DFT results

With r2SCAN on r2SCAN+rVV10 geometries, we obtain for the reaction S-S + H2O → S-OH + H-S of one molecule with one S-S bond in vitreous GeS2 (lowest found in a search over such bonds) (remark: barely checked against measurements; a learned potential made the glass; probably about 0.2 eV too low, to judge by coupled cluster on molecules) a saddle-point energy (isolated molecule + pristine glass taken as zero) of 1.85 eV.
With rev-vdW-DF2, we obtain for subsurface N interstitial in Cu(111) (the most weakly bound atom of an adsorbed layer of 9.9 N atoms/nm² (5 per cell), with the others left on the surface, most stable site 2.15 to 4.3 Å deep) (remark: the layer reconstructs the surface, and other reconstructions may be lower; metastable, as a structure with two adatoms bonded lies lower) a maximum displacement of a substrate atom due to all N atoms in the supercell of 1.44 angstrom and a total strain energy of the substrate in the simulation cell, arising from all its N atoms of 3.18 eV.
With HISS, we obtain for vacant O site in amorphous In–Mg–Zn oxide (In:Mg:Zn = 3:1:2) (Fermi level at the conduction band minimum, against ½O2) (remark: a learned potential made the glass; not checked against measurements) a root-mean-square deviation of the formation energy from its site average, charge +2 of 0.81 eV.
Calculations on N substituting for O paired with Sc substituting for Hf in HfO2 (hafnium oxide) [Pca21, orthorhombic] (in its lowest form at each charge) with DFT-r2SCAN (remark: not checked against measurements) yield a (+3/+2) level relative to the valence band maximum of 0.71 eV, a pressure coefficient of ε(+3/+2) − EV of -20 meV/GPa and a pressure coefficient of EC − ε(+3/+2) of 31 meV/GPa.
With rev-vdW-DF2, we obtain for the band of the Si-Si stretch of SiH3 bonded to Si (mixed with the Ge-Si stretch of SiH2 bonded to Ge and Si; one mode per cell) at the reacting site after the step Si2H6(g) → Si2H5* + H* (at two bonded surface atoms (bare Si and bare Ge)) on otherwise H-covered Si(110) (1.3 nm² cell) (remark: not checked against measurements; the product may have lower forms) an infrared band strength per cell for out-of-plane polarisation of 0.9 km/mol.
With DFT-r2SCAN, we obtain for an extra Mo atom in amorphous As2Se3 (charge +3, mean over cells' lowest sites) (remark: a learned potential made the glass; the guest binds to a flaw of the glass in some cells) a Bader charge of Mo of 1.18 e and a net spin moment of 1 μB.
With harmonic transition-state theory on r2SCAN+rVV10//rev-vdW-DF2, we obtain for the reaction Ni(CH2CHCH2)(Cp)* → Ni(CH2CHCH2)* + (Cp)* on Al-terminated Ni2Al3(10-11) (remark: the same calculation in rev-vdW-DF2 missed its lab check on barriers; DFT didn't follow the whole path) a log10 kf(200 °C) in s⁻¹ of 6.0, a log10 kf(300 °C) in s⁻¹ of 7.1, a log10 kf(400 °C) in s⁻¹ of 7.9, a log10 of the backward rate constant in site⁻¹ s⁻¹ at 300 °C and unit coverages of -17.4 and a log10 of the reactive sticking probability at 300 °C of -0.1.
Calculations on H at an interstitial site paired with O at an interstitial site in 4H-SiC (net spin 1 μB at charge 0 and 0 μB at charge -1, in a metastable form at charge 0) with HISS (remark: one charge is never the lowest (negative U); this method missed its lab check) yield a (0/-1) level relative to the valence band maximum of 0.91 eV and a (0/-1) level's depth below the conduction band minimum of 2.77 eV.